| Compound | Space group | Case | Method | Remark | Result | expt. |
|---|---|---|---|---|---|---|
| PdAl3 | Pnma | neutral Pd vacancy, 32-atom cell, Pd-rich | AM05 | doubtful: it includes the strain energy of another functional's geometry | formation energy 2.72 eV | - |
| Pt2CuAl3 | P-4m2, No. 115 | Sn_Al center (next to 4 Pt), 1-in-12 replacement | DFT-HSE06 | doubtful: it includes the strain energy of another functional's geometry | ΔE_sub 0.91 eV | - |
| Ge10Si5C | Pm, No. 6 | P_Ge center (site 3 of 10), 1-in-20 replacement | DFT-r2SCAN | - | N(E) within ~0.4 eV of EF 0.113 states/eV per atom | - |
| Ga3Al2P2As3 | C2, No. 5 | - | DFT-PBEsol | - | computed largest spacing between adjacent energy levels near the Fermi level 1.346 eV; computed energy gap between occupied and unoccupied states 1.346 eV | - |
| Ag2TeS | Cmc21 | (100) surface, 8.9 Å film | DFT-HSE06 | - | IP 5.39 eV | - |
| Au4Ag3CdIn | Cm, No. 8 | - | SevenNet-l3i5 (machine-learned potential) | - | aggregate shear-wave velocity VS 0.732 km s⁻¹; elastic Debye temperature θD 93.62 K | - |
| La4Cu2O | I4/mmm | neutral O vacancy, 35-atom cell | HSE03 | - | N(E) within ~0.4 eV of EF 0.774 states/eV per atom | - |
| ScNbO4 | Cmmm, No. 65 | - | DFT-PBEsol | - | mean electronic dielectric constant ε∞ 5.826; orientationally averaged refractive index in the long-wavelength limit 2.414 | - |
| AgAlSiTe2Se2 | C2, No. 5 | - | MACE-MPA-0 (machine-learned potential) | - | volume per atom 28.7 Å3/atom | - |
| Co2Ni7 | - | (11-20)-oriented film, t_film ≈ 8 Å, surface ∥ parent {211}_cubic, outermost Ni → Al | DFT-HSE06 | - | computed band gap 0.00 eV | - |
| In2SnS5 | P1 | Al substituting for In (site 1 of 2), 1 in 8 | PET-MAD-S 1.6 (machine-learned potential) | - | ΔE_sub -1.24 eV | - |
| Nb4CrSi3 | I4/mcm, No. 140 | - | DFT-PBEsol | - | N(E) within ~0.4 eV of EF 0.652 states/eV per atom | - |
| LaPdAuIn | R3m, No. 160 | Cd_Au center, 1-in-8 replacement | DFT-HSE06 | - | N(E) within ~0.4 eV of EF 0.465 states/eV per atom | - |
| Ga4AlAs5 | Cm | neutral As vacancy (site 3 of 5), 30-atom cell | optB86b-vdW | - | computed largest spacing between adjacent energy levels near the Fermi level 0.445 eV; computed energy gap between occupied and unoccupied states 0.000 eV | Al0.2Ga0.8As (alloy, F-43m): band gap = 1.7 eV (film, host layers of quantum well solar cell) |
| YNiGe | Pnma, No. 62 | neutral Ni_Ge center, 24-atom supercell | DFT-r2SCAN | - | average nearest-neighbor outward relaxation at the defect site -0.020 Å; maximum host-atom displacement 0.183 Å | - |
| B2 RhZn(110) surface | - | t_film = 18.9 Å | LDA (VWN) | doubtful: it includes the strain energy of another functional's geometry | surface formation energy 2.17 J/m2 | - |
| PbO2(110) surface | I4/m, No. 87 | t_film = 15.9 Å | rSCAN | - | IP 8.07 eV | - |
| NaScGe2O6(001) surface | C2/c, No. 15 | t_film = 5.3 Å | r2SCAN+D3(BJ)-ATM | - | surface formation energy 1.40 J/m2 | - |
| Ti3PtSe6 | R-3, No. 148 | neutral V_Se center, 30-atom supercell | rev-vdW-DF2 | - | N(E) within ~0.4 eV of EF 0.595 states/eV per atom | - |
| Ta4Co3IrGe4 | Pm, No. 6 | - | DFT-PBEsol | - | N(E) within ~0.4 eV of EF 0.492 states/eV per atom; mixing energy relative to TaCoGe and TaIrGe in the Pnma structure 3.878 meV per atom | - |
| W2B | I4/mcm | - | AM05 | - | N(E) within ~0.4 eV of EF 0.550 states/eV per atom | - |
| Ni3AuSn6(11-20) surface | R-3m, No. 166 | t_film = 8.5 Å | DFT-r2SCAN | - | WF 4.57 eV | - |
| Al2O3(110) surface | C2/c, No. 15 | t_film = 9.3 Å | MACE-MPA-0 (machine-learned potential) | - | surface formation energy 1.21 J/m2 | Al2O3 (phase not stated): mean surface energy = 0.905 J/m² (polycrystal) |
| CaZrO3(11-20) surface | R3c, No. 161 | t_film = 5.6 Å | DFT-HSE06 | doubtful: it includes the strain energy of another functional's geometry | surface formation energy 1.17 J/m2 | - |
| CuBSSe | Cc, No. 9 | - | BEEF-vdW | - | computed direct band gap 1.583 eV | - |
| MgCu2Se2 | R-3m | (10-11) surface, 10.0 Å film | HSEsol | - | computed band gap 1.38 eV | - |
| PdAl | P213 | Zr substituting for Pd, 1 in 16 | MACE-MPA-0 (machine-learned potential) | - | ΔE_sub 2.19 eV | - |
| CsHSe(11-20) surface | R3m, No. 160 | t_film = 8.4 Å | DFT-HSE06 | - | IP 4.93 eV | - |
| Zr4Ru | I4/m | neutral Ru-on-Zr antisite, 25-atom cell, Ru-rich | N12 | doubtful: it includes the strain energy of another functional's geometry | formation energy 0.08 eV | - |
| Ba4HfZrO8 | Cmmm, No. 65 | - | DFT-r2SCAN | doubtful | electron band mass 0.55 m_0 | - |
| Se3S5 | P1, No. 1 | - | DFT (LDA) | doubtful | directional harmonic mean hole mass ⟨1/mh*⟩⁻¹ 0.913 m_0 | - |
| La5Rh2Bi | Fmmm, No. 69 | Pb_Bi center, 1-in-4 replacement | MS-B86bl | doubtful: it includes the strain energy of another functional's geometry | ΔE_sub 0.53 eV | - |